{"formula": "α-Al2O3(0001) slab with a fluorinated surface holding 15.3 F per nm²", "case": "ligand transfer F* + Sn(acac)2 → acac* + SnF(acac), which hands acac to a top Al atom (originally bonded to 3 O and 3 F), surface area of 1.37 nm² per cell", "xc": "r²SCAN+rVV10", "length of the new O-Al bond in the product [Å]": 1.80}